Relaxed structures from a DFT study of these cases:
- an O vacancy with added H near the interface of monoclinic HfO2(001) on amorphous SiO2
- an O vacancy near the interface of monoclinic HfO2(001) on amorphous SiO2

They can include metastable forms and reference structures, such as a clean host or a free molecule. Learned potentials proposed many of the starting structures, and made any amorphous part.

A periodic cell (HHf50O177Si39, charge +3), relaxed in r2SCAN:
267
Lattice="11.4649 0 0 0.1224 11.5557 0 0 0 26.6217" pbc="T T T"
O 10.433 1.811 0.021
O 6.189 4.126 0.086
O 1.003 6.653 0.087
O 2.81 8.481 0.13
O 7.885 8.848 0.134
O 9.723 5.282 0.541
O 0.533 9.296 0.472
O 7.325 0.358 0.593
O 5.484 6.903 0.779
Hf 5.615 11.386 0.763
Hf 3.565 6.729 0.997
Hf 9.964 9.021 0.984
Hf 7.868 4.552 1.15
Hf 0.606 2.207 1.206
Hf 9.058 0.771 1.354
Hf 2.372 10.098 1.44
Hf 4.822 3.187 1.508
Hf 0.159 5.569 1.58
O 1.28 0.418 1.663
O 8.344 2.755 1.712
O 3.625 4.796 1.691
Hf 6.848 7.94 1.689
O 5.917 9.695 1.876
O 10.643 7.349 1.968
O 10.13 10.703 2.347
O 5.555 1.465 2.4
O 7.803 6.124 2.429
O 0.909 3.744 2.492
O 3.33 8.4 2.541
O 3.941 11.049 2.466
O 10.765 1.742 2.659
O 6.322 4.025 2.682
O 1.786 6.271 2.72
O 8.628 8.652 2.713
O 3.461 2.758 3.041
O 8.151 0.574 3.237
O 10.377 5.13 3.229
O 1.267 9.768 3.169
O 5.913 7.572 3.49
Hf 0.229 0.002 3.631
Hf 7.178 2.302 3.696
Hf 2.626 4.596 3.679
Hf 9.546 6.983 3.726
Hf 4.864 9.348 3.697
Hf 3.992 1.026 4.01
Hf 1.821 7.952 4.11
Hf 8.686 10.303 4.098
Hf 10.879 3.369 4.173
Hf 6.35 5.683 4.192
O 1.968 0.736 4.355
O 4.353 5.32 4.411
O 6.678 10.034 4.422
O 8.888 3.042 4.472
O 11.284 7.567 4.522
O 5.897 1.326 5.01
O 10.586 10.579 4.994
O 1.345 3.644 5.055
O 8.259 5.943 5.094
O 3.694 8.253 5.123
O 4.375 10.75 5.226
O 11.195 1.48 5.282
O 6.633 3.79 5.319
O 2.1 6.088 5.349
O 9.004 8.405 5.352
O 3.618 2.098 5.793
O 1.399 9.013 5.845
O 10.53 4.384 5.939
O 8.307 11.307 5.893
O 5.982 6.581 6.017
Hf 1.624 1.739 6.274
Hf 10.895 8.625 6.342
Hf 6.306 10.966 6.278
Hf 8.507 4.064 6.356
Hf 3.948 6.357 6.369
Hf 9.936 0.429 6.71
Hf 5.343 2.756 6.711
Hf 3.136 9.659 6.735
Hf 0.81 5.074 6.795
Hf 7.737 7.356 6.798
O 2.198 11.468 7.012
O 9.005 2.247 7.104
O 4.405 4.542 7.111
O 6.749 9.13 7.064
O 11.364 6.87 7.208
O 6.236 1.046 7.624
O 10.917 10.28 7.603
O 1.685 3.345 7.672
O 8.61 5.649 7.75
O 4.034 7.95 7.732
O 0.131 1.289 7.918
O 4.806 10.522 7.872
O 7.039 3.627 7.963
O 2.476 5.912 8.005
O 9.384 8.192 8.015
O 8.859 0.086 8.491
O 4.284 2.422 8.486
O 2.027 9.297 8.457
O 11.198 4.716 8.598
O 6.7 7.039 8.654
Hf 7.946 1.881 8.909
Hf 5.696 8.811 8.934
Hf 1.122 11.122 8.875
Hf 3.356 4.215 8.977
Hf 10.26 6.52 9.084
Hf 4.727 0.599 9.279
Hf 0.186 2.899 9.379
Hf 9.408 9.835 9.363
Hf 7.135 5.213 9.453
Hf 2.522 7.559 9.461
O 2.736 0.252 9.651
O 7.418 9.535 9.711
O 5.13 4.888 9.849
O 9.666 2.448 9.858
O 0.56 7.101 9.906
O 6.62 0.855 10.229
O 11.292 10.144 10.177
O 2.058 3.188 10.284
O 9.012 5.371 10.383
O 4.47 7.744 10.366
O 0.495 1.004 10.535
O 7.367 3.304 10.527
O 5.16 10.246 10.482
O 2.867 5.615 10.62
O 9.722 7.921 10.725
O 4.346 1.633 11.044
O 2.143 8.842 11.079
O 8.999 10.965 11.116
O 11.286 3.872 11.255
Hf 2.345 1.225 11.537
O 6.759 6.127 11.518
Hf 9.25 3.643 11.616
Hf 4.745 5.92 11.638
Hf 7.088 10.475 11.599
Hf 0.141 8.248 11.716
Hf 6.158 2.206 11.795
Hf 10.786 11.549 11.836
Hf 3.889 9.475 11.89
Hf 1.581 4.606 12.051
O 3.043 11.143 12.327
O 7.558 8.783 12.38
O 5.042 3.868 12.482
Hf 8.442 7.057 12.45
O 1.498 6.871 12.554
O 11.027 9.837 12.688
O 9.668 1.665 12.786
O 7.239 0.675 12.862
O 2.579 2.904 12.854
O 7.639 3.077 13.047
O 4.035 7.713 12.983
O 9.384 4.951 13.133
O 5.472 10.524 13.068
O 0.731 0.667 13.151
O 10.521 7.081 13.192
O 3.32 5.396 13.272
O 4.809 1.61 13.602
Si 8.279 1.705 13.648
Si 4.036 3.127 13.563
Si 2.744 6.891 13.59
O 0.503 4.786 13.669
Si 10.625 5.599 13.991
Si 5.054 0.055 14.241
O 1.616 9.834 14.268
O 8.142 7.007 14.428
Si 0.861 11.307 14.482
O 10.803 11.046 15.037
O 3.969 3.561 15.075
O 2.304 7.406 15.06
O 3.94 11.061 15.081
O 8.233 1.661 15.269
O 6.171 0.225 15.381
Si 1.617 8.802 15.537
O 10.495 5.441 15.607
O 8.951 9.195 15.704
O 1.543 0.409 15.751
Si 8.271 7.707 15.867
O 11.529 8.665 15.958
Si 10.387 9.834 16.047
Si 6.929 1.353 16.241
Si 2.931 11.112 16.328
O 6.039 2.705 16.465
Si 4.655 3.563 16.529
O 6.806 7.788 16.53
O 2.473 9.582 16.687
O 4.818 5.12 16.915
O 9.116 6.951 17.055
Si 10.34 5.91 17.157
O 3.567 2.913 17.525
O 10.406 10.456 17.534
O 3.455 0.268 17.62
O 7.255 0.722 17.695
O 0.234 6.637 17.675
O 4.62 7.657 17.811
Si 6.141 8.241 17.915
O 6.392 9.827 17.996
Si 4.236 6.096 18.073
O 10.08 4.769 18.341
O 2.654 5.945 18.28
Si 3.179 1.65 18.426
Si 7.127 11.05 18.746
O 1.628 1.67 18.856
Si 1.258 6.437 18.901
Si 10.175 10.664 19.101
O 6.713 7.601 19.322
O 4.985 5.609 19.428
O 8.581 10.698 19.392
O 10.82 0.441 19.601
O 4.128 1.712 19.729
O 1.49 7.814 19.729
Si 10.737 4.464 19.825
O 0.618 5.364 19.931
O 10.887 9.456 19.936
O 6.089 11.382 19.946
Si 0.469 1.539 19.967
O 11.158 2.928 20.082
Si 6.177 6.357 20.203
O 7.377 5.333 20.517
Si 0.841 9.015 20.544
Si 4.978 0.798 20.739
O 1.942 10.219 20.662
O 9.783 4.791 21.113
O 1.25 1.089 21.387
O 3.815 0.048 21.66
O 5.961 1.665 21.665
O 5.54 6.739 21.675
Si 2.349 11.39 21.675
Si 8.323 4.933 21.758
O 5.178 4.089 22.142
O 0.631 8.672 22.13
O 7.722 3.565 22.469
Si 6.223 2.933 22.597
Si 5.022 5.601 22.693
O 8.257 6.128 22.904
O 3.522 5.792 23.188
O 1.918 10.791 23.37
Si 0.743 9.405 23.526
O 10.836 10.026 24.023
O 5.842 2.402 24.116
O 5.946 5.638 24.064
O 1.528 4.758 24.236
Si 7.298 6.509 24.157
O 9.731 0.78 24.311
O 3.399 1.176 24.259
O 11.01 3.038 24.329
O 6.92 8.051 24.4
O 8.194 10.249 24.449
Si 3.049 5.109 24.577
O 1.328 8.413 24.619
O 10.588 5.508 24.74
Si 2.275 0.179 24.846
Si 9.645 10.799 24.8
Si 4.453 2.242 24.927
Si 10.856 1.635 25.048
O 3.758 3.687 24.99
Si 0.21 4.352 25.003
O 0.89 0.974 25.205
Si 7.159 9.361 25.336
O 8.052 5.976 25.54
O 3.377 6.064 25.791
Si 9.659 6.242 25.807
O 5.857 10.21 25.764
H 5.939 4.562 25.874
O 10.051 7.768 25.957
Si 1.306 8.149 26.207
O 2.889 10.991 26.154
O 9.835 10.792 26.416
O 4.66 1.766 26.507
O 0.562 3.986 26.585

A periodic cell (HHf50O177Si39, charge +3), relaxed in r2SCAN:
267
Lattice="11.4649 0 0 0.1224 11.5557 0 0 0 26.6217" pbc="T T T"
O 10.498 1.806 0.06
O 2.833 8.6 0.131
O 6.299 3.928 0.187
O 1.07 6.732 0.153
O 7.878 8.842 0.151
O 9.719 5.307 0.525
O 0.548 9.35 0.522
O 7.442 0.389 0.563
O 5.426 6.981 0.774
Hf 5.781 11.398 0.88
Hf 3.517 6.741 0.977
Hf 9.958 9.034 1.007
Hf 0.659 2.239 1.246
Hf 7.848 4.478 1.184
Hf 9.134 0.784 1.412
Hf 4.912 3.235 1.412
O 1.358 0.439 1.641
Hf 0.145 5.593 1.588
Hf 2.349 10.073 1.566
O 3.68 4.819 1.687
Hf 6.85 7.9 1.698
O 8.429 2.726 1.821
O 10.656 7.368 1.991
O 6.01 9.712 1.961
O 5.602 1.484 2.365
O 7.79 6.135 2.437
O 10.182 10.71 2.384
O 0.915 3.774 2.514
O 3.971 11.043 2.465
O 3.315 8.403 2.576
O 10.829 1.738 2.696
O 1.805 6.258 2.734
O 8.64 8.665 2.732
O 6.346 4.018 2.768
O 3.471 2.756 3.035
O 10.375 5.137 3.236
O 1.273 9.77 3.226
O 8.154 0.544 3.254
O 5.906 7.559 3.506
Hf 0.227 0.016 3.688
Hf 7.209 2.304 3.722
Hf 2.669 4.574 3.67
Hf 9.543 6.988 3.739
Hf 4.888 9.339 3.729
Hf 4.003 1.054 3.999
Hf 8.693 10.293 4.132
Hf 10.895 3.392 4.199
Hf 6.365 5.676 4.207
Hf 1.837 7.907 4.159
O 1.986 0.733 4.366
O 4.366 5.314 4.446
O 8.918 3.02 4.522
O 11.289 7.558 4.546
O 6.695 10.007 4.476
O 5.899 1.32 5.006
O 10.597 10.582 5.03
O 1.365 3.648 5.067
O 8.271 5.941 5.111
O 3.711 8.244 5.151
O 4.385 10.746 5.24
O 11.214 1.48 5.307
O 6.66 3.781 5.361
O 2.113 6.097 5.375
O 9.015 8.404 5.374
O 3.632 2.102 5.798
O 1.41 9.002 5.872
O 8.315 11.316 5.917
O 10.547 4.4 5.956
O 5.996 6.579 6.043
Hf 1.644 1.74 6.291
Hf 6.31 10.964 6.301
Hf 8.52 4.062 6.386
Hf 3.968 6.353 6.393
Hf 10.906 8.618 6.367
Hf 9.945 0.43 6.74
Hf 5.354 2.754 6.723
Hf 0.829 5.075 6.814
Hf 7.744 7.355 6.818
Hf 3.149 9.657 6.751
O 2.209 11.466 7.026
O 9.029 2.252 7.14
O 4.421 4.537 7.135
O 6.762 9.131 7.094
O 11.382 6.87 7.234
O 6.248 1.05 7.638
O 10.927 10.277 7.626
O 1.696 3.344 7.685
O 8.622 5.652 7.771
O 4.045 7.949 7.755
O 0.145 1.287 7.936
O 4.815 10.522 7.89
O 7.053 3.625 7.989
O 2.491 5.907 8.027
O 9.397 8.189 8.033
O 8.867 0.084 8.513
O 4.287 2.415 8.495
O 2.038 9.295 8.476
O 11.207 4.713 8.613
O 6.709 7.037 8.675
Hf 7.954 1.881 8.931
Hf 1.132 11.117 8.89
Hf 3.368 4.21 8.996
Hf 5.705 8.809 8.955
Hf 10.271 6.518 9.101
Hf 4.736 0.598 9.294
Hf 0.196 2.897 9.392
Hf 9.417 9.829 9.381
Hf 7.142 5.212 9.472
Hf 2.533 7.557 9.479
O 2.746 0.245 9.667
O 7.428 9.532 9.73
O 9.677 2.441 9.878
O 5.137 4.882 9.867
O 0.572 7.094 9.929
O 6.627 0.851 10.245
O 11.303 10.14 10.194
O 2.064 3.185 10.294
O 9.02 5.374 10.403
O 4.478 7.741 10.386
O 0.504 1 10.546
O 7.378 3.3 10.544
O 5.17 10.243 10.501
O 2.876 5.612 10.641
O 9.732 7.923 10.735
O 4.352 1.638 11.053
O 2.152 8.842 11.097
O 9.007 10.961 11.134
O 11.295 3.871 11.268
Hf 2.352 1.22 11.546
O 6.763 6.119 11.525
Hf 9.259 3.636 11.628
Hf 7.097 10.469 11.617
Hf 4.749 5.918 11.657
Hf 0.151 8.247 11.732
Hf 6.166 2.202 11.809
Hf 10.794 11.547 11.845
Hf 3.898 9.472 11.908
Hf 1.586 4.606 12.064
O 3.059 11.145 12.345
Hf 8.447 7.045 12.444
O 7.565 8.774 12.39
O 5.047 3.864 12.496
O 1.506 6.875 12.579
O 11.04 9.837 12.704
O 9.678 1.665 12.796
O 7.25 0.672 12.876
O 2.579 2.901 12.855
O 4.047 7.709 13
O 7.645 3.075 13.059
O 9.391 4.945 13.137
O 5.484 10.515 13.089
O 0.741 0.667 13.154
O 10.522 7.079 13.2
O 3.327 5.394 13.291
O 4.809 1.6 13.602
Si 4.036 3.115 13.563
Si 2.756 6.889 13.611
Si 8.29 1.705 13.657
O 0.509 4.788 13.684
Si 10.627 5.596 13.995
Si 5.058 0.052 14.254
O 1.632 9.838 14.277
O 8.124 6.976 14.416
Si 0.869 11.308 14.483
O 10.812 11.044 15.037
O 3.945 3.528 15.077
O 2.326 7.413 15.081
O 3.951 11.053 15.103
O 8.249 1.669 15.277
O 6.174 0.248 15.39
Si 1.624 8.806 15.546
O 10.478 5.432 15.607
O 8.951 9.176 15.641
O 1.548 0.422 15.746
Si 8.255 7.701 15.84
O 11.531 8.652 15.941
Si 10.379 9.813 16.015
Si 6.936 1.38 16.239
Si 2.928 11.124 16.337
O 6.054 2.739 16.452
Si 4.663 3.587 16.511
O 6.791 7.807 16.5
O 2.456 9.6 16.706
O 4.801 5.16 16.839
O 9.095 6.958 17.041
Si 10.31 5.909 17.149
O 3.595 2.957 17.54
O 10.36 10.408 17.51
O 3.442 0.301 17.623
O 7.258 0.751 17.695
O 0.205 6.629 17.671
O 4.599 7.683 17.774
Si 6.123 8.263 17.884
Si 4.223 6.117 18.017
O 6.383 9.85 17.959
O 2.643 5.957 18.241
O 10.039 4.767 18.326
Si 3.162 1.692 18.411
Si 7.114 11.066 18.724
O 1.595 1.739 18.79
Si 1.241 6.401 18.88
Si 10.148 10.641 19.072
O 4.99 5.601 19.348
O 6.683 7.625 19.293
O 8.559 10.704 19.383
O 10.825 0.415 19.529
O 4.077 1.734 19.739
O 1.444 7.761 19.744
Si 10.701 4.452 19.802
Si 0.436 1.547 19.892
O 0.62 5.295 19.886
O 10.846 9.435 19.922
O 6.063 11.402 19.907
O 11.076 2.901 20.056
Si 6.144 6.37 20.161
O 7.353 5.366 20.494
Si 0.798 8.984 20.521
O 1.913 10.18 20.584
Si 4.962 0.814 20.712
O 9.764 4.817 21.089
O 1.248 1.08 21.291
Si 2.336 11.374 21.547
O 3.799 0.016 21.602
O 5.945 1.671 21.642
O 5.449 6.746 21.603
Si 8.301 4.969 21.736
O 5.162 4.093 22.103
O 0.596 8.679 22.121
O 7.709 3.589 22.433
Si 6.213 2.95 22.567
Si 4.994 5.609 22.655
O 8.244 6.173 22.866
O 3.494 5.735 23.18
O 1.879 10.825 23.257
Si 0.671 9.429 23.504
O 5.932 5.685 23.987
O 10.791 10.116 23.974
O 3.344 1.307 24.123
O 5.836 2.397 24.078
Si 7.278 6.536 24.133
O 1.559 4.628 24.257
O 9.61 0.836 24.374
O 10.852 3.139 24.396
O 6.879 8.078 24.402
O 8.162 10.259 24.489
Si 2.16 0.325 24.56
Si 3.065 5.083 24.596
O 1.296 8.518 24.643
O 10.688 5.632 24.763
Si 9.601 10.834 24.828
Si 4.467 2.26 24.905
O 0.793 1.035 24.994
Si 0.204 4.389 25.031
Si 10.758 1.703 25.052
O 3.795 3.699 25.115
Si 7.126 9.361 25.366
O 8.079 6.034 25.482
O 3.329 6.118 25.759
Si 9.661 6.283 25.807
O 5.846 10.231 25.838
O 2.839 11.15 25.935
O 10.081 7.809 25.989
H 3.406 0.246 26.201
Si 1.32 8.225 26.233
O 4.586 1.603 26.444
O 9.869 10.79 26.429
O 0.569 4.017 26.614

A periodic cell (HHf50O177Si39, charge +3), relaxed in r2SCAN:
267
Lattice="11.4649 0 0 0.1224 11.5557 0 0 0 26.6217" pbc="T T T"
O 10.442 1.824 0.018
O 0.95 6.628 0.047
O 2.794 8.395 0.085
O 7.88 8.866 0.143
O 6.265 3.978 0.204
O 9.7 5.299 0.54
O 0.554 9.278 0.467
O 7.358 0.35 0.61
O 5.488 6.919 0.759
Hf 5.64 11.408 0.778
Hf 3.589 6.665 0.952
Hf 9.954 9.032 0.98
Hf 0.591 2.326 1.152
Hf 7.821 4.498 1.189
Hf 9.075 0.78 1.382
Hf 4.923 3.205 1.436
Hf 2.416 9.95 1.39
O 1.516 0.549 1.617
Hf 0.117 5.612 1.576
O 3.663 4.771 1.702
Hf 6.845 7.934 1.687
O 8.409 2.724 1.803
O 5.899 9.7 1.895
H 2.39 0.706 2.032
O 10.649 7.379 1.99
O 5.594 1.473 2.419
O 10.193 10.712 2.355
O 3.902 11.103 2.414
O 0.876 3.787 2.463
O 7.785 6.155 2.451
O 3.348 8.401 2.507
O 10.853 1.706 2.646
O 1.802 6.27 2.697
O 8.628 8.679 2.713
O 6.36 4.02 2.785
O 3.424 2.718 3.027
O 1.29 9.786 3.126
O 10.361 5.142 3.248
O 8.179 0.552 3.262
O 5.902 7.577 3.5
Hf 2.658 4.574 3.649
Hf 7.207 2.299 3.723
Hf 9.525 6.989 3.732
Hf 4.875 9.342 3.705
Hf 0.329 11.531 3.692
Hf 4.033 1.056 4.032
Hf 1.814 7.938 4.106
Hf 8.68 10.294 4.118
Hf 10.882 3.377 4.176
Hf 6.363 5.683 4.201
O 1.978 0.718 4.339
O 4.356 5.309 4.424
O 6.681 10.03 4.438
O 8.915 3.016 4.517
O 11.281 7.571 4.526
O 5.915 1.324 5.039
O 1.352 3.634 5.031
O 10.591 10.57 5.02
O 8.264 5.943 5.115
O 3.683 8.25 5.109
O 4.382 10.749 5.225
O 11.2 1.469 5.293
O 2.097 6.094 5.346
O 6.658 3.787 5.365
O 9.005 8.403 5.362
O 3.629 2.106 5.797
O 1.395 9.025 5.828
O 10.545 4.383 5.943
O 8.312 11.297 5.916
O 5.981 6.585 6.03
Hf 1.632 1.739 6.27
Hf 6.306 10.964 6.297
Hf 8.519 4.061 6.382
Hf 3.95 6.351 6.369
Hf 10.899 8.616 6.354
Hf 9.934 0.43 6.74
Hf 5.359 2.76 6.733
Hf 3.135 9.658 6.73
Hf 0.822 5.074 6.792
Hf 7.734 7.35 6.813
O 2.201 11.469 7.011
O 9.017 2.248 7.137
O 4.413 4.542 7.124
O 6.751 9.127 7.075
O 11.373 6.868 7.216
O 6.243 1.042 7.646
O 10.918 10.275 7.614
O 1.689 3.344 7.662
O 4.034 7.952 7.727
O 8.615 5.647 7.768
O 0.138 1.287 7.925
O 4.804 10.522 7.875
O 7.045 3.622 7.991
O 2.48 5.909 8.009
O 9.389 8.186 8.023
O 8.865 0.085 8.512
O 4.285 2.42 8.494
O 2.023 9.291 8.45
O 11.201 4.713 8.6
O 6.701 7.035 8.666
Hf 7.948 1.879 8.935
Hf 5.695 8.809 8.941
Hf 1.124 11.118 8.88
Hf 3.359 4.214 8.985
Hf 10.263 6.514 9.093
Hf 4.729 0.598 9.29
Hf 0.186 2.898 9.384
Hf 9.41 9.825 9.377
Hf 7.135 5.213 9.475
Hf 2.523 7.558 9.464
O 2.737 0.246 9.654
O 7.417 9.535 9.716
O 9.67 2.443 9.877
O 5.129 4.881 9.863
O 0.564 7.095 9.915
O 6.621 0.851 10.247
O 11.296 10.142 10.185
O 2.056 3.186 10.279
O 9.015 5.373 10.399
O 4.468 7.741 10.368
O 0.495 1 10.538
O 7.371 3.302 10.546
O 5.16 10.244 10.488
O 2.868 5.614 10.629
O 9.725 7.924 10.727
O 4.345 1.636 11.048
O 2.145 8.842 11.079
O 9.001 10.958 11.129
O 11.288 3.872 11.262
Hf 2.342 1.222 11.538
O 6.755 6.121 11.525
Hf 9.252 3.637 11.633
Hf 7.088 10.472 11.609
Hf 4.74 5.916 11.652
Hf 0.144 8.247 11.722
Hf 6.157 2.203 11.812
Hf 10.787 11.548 11.843
Hf 3.89 9.473 11.896
Hf 1.578 4.609 12.058
O 3.045 11.142 12.328
O 7.554 8.775 12.38
O 5.038 3.866 12.498
Hf 8.443 7.051 12.454
O 1.499 6.875 12.565
O 11.033 9.836 12.693
O 9.668 1.664 12.798
O 2.573 2.903 12.846
O 7.242 0.671 12.874
O 4.036 7.71 12.989
O 0.737 0.671 13.149
O 7.638 3.074 13.061
O 9.383 4.948 13.143
O 5.473 10.519 13.076
O 10.52 7.079 13.192
O 3.317 5.396 13.287
O 4.806 1.603 13.598
Si 4.025 3.115 13.566
Si 2.744 6.893 13.604
Si 8.28 1.703 13.662
O 0.502 4.789 13.678
Si 10.623 5.6 14
Si 5.053 0.052 14.248
O 1.619 9.843 14.274
O 8.144 7.005 14.427
Si 0.865 11.316 14.484
O 10.803 11.058 15.027
O 3.922 3.518 15.082
O 2.306 7.418 15.07
O 3.937 11.062 15.088
O 8.232 1.664 15.282
O 6.168 0.234 15.387
Si 1.617 8.815 15.547
O 10.488 5.442 15.613
O 8.952 9.202 15.683
O 1.542 0.423 15.75
Si 8.271 7.716 15.861
O 11.528 8.682 15.964
Si 10.381 9.849 16.04
Si 6.919 1.368 16.247
Si 2.929 11.128 16.335
O 6.029 2.723 16.45
Si 4.638 3.573 16.52
O 6.803 7.805 16.513
O 2.468 9.599 16.698
O 4.783 5.146 16.842
O 9.115 6.966 17.052
Si 10.333 5.918 17.162
O 10.382 10.482 17.519
O 3.453 0.297 17.619
O 3.574 2.944 17.553
O 7.233 0.744 17.706
O 0.233 6.64 17.667
O 4.613 7.67 17.788
Si 6.135 8.254 17.899
Si 4.233 6.105 18.032
O 6.388 9.841 17.982
O 10.068 4.785 18.349
O 2.655 5.955 18.276
Si 3.175 1.672 18.437
Si 7.112 11.062 18.748
O 1.619 1.692 18.855
Si 1.257 6.442 18.895
Si 10.162 10.683 19.09
O 5.02 5.579 19.347
O 6.707 7.608 19.299
O 8.569 10.716 19.389
O 10.811 0.458 19.59
O 4.116 1.72 19.743
O 1.484 7.826 19.712
Si 10.726 4.482 19.835
O 0.614 5.374 19.929
O 10.879 9.469 19.908
O 6.068 11.379 19.945
Si 0.458 1.556 19.964
O 11.146 2.943 20.088
Si 6.166 6.354 20.166
O 7.372 5.352 20.515
Si 0.83 9.027 20.522
O 1.931 10.229 20.648
Si 4.972 0.805 20.747
O 9.774 4.814 21.121
O 1.24 1.096 21.382
O 5.464 6.742 21.6
O 3.804 0.052 21.662
O 5.968 1.67 21.658
Si 2.339 11.396 21.664
Si 8.309 4.957 21.766
O 5.173 4.091 22.113
O 0.605 8.68 22.104
O 7.714 3.582 22.468
Si 6.215 2.945 22.594
Si 4.996 5.61 22.651
O 8.237 6.158 22.899
O 3.491 5.753 23.154
O 1.891 10.786 23.355
Si 0.721 9.404 23.501
O 5.907 5.696 24.001
O 10.818 10.02 24.017
O 5.823 2.393 24.1
O 1.49 4.784 24.207
Si 7.261 6.529 24.152
O 9.736 0.781 24.311
O 3.417 1.111 24.266
O 10.991 3.048 24.316
O 6.898 8.083 24.393
Si 3.033 5.061 24.54
O 8.184 10.274 24.472
O 1.303 8.399 24.586
O 10.539 5.525 24.72
Si 2.264 0.149 24.836
Si 9.643 10.804 24.806
Si 4.449 2.216 24.923
Si 10.86 1.643 25.034
O 3.666 3.613 24.961
Si 0.171 4.383 24.964
O 0.898 0.992 25.204
Si 7.146 9.374 25.341
O 8.024 6.031 25.529
O 3.352 5.998 25.775
Si 9.619 6.252 25.807
O 5.85 10.227 25.785
O 10.055 7.776 25.975
O 2.83 10.904 26.126
Si 1.27 8.112 26.166
O 9.863 10.798 26.42
O 4.645 1.716 26.503
O 0.533 4.011 26.554
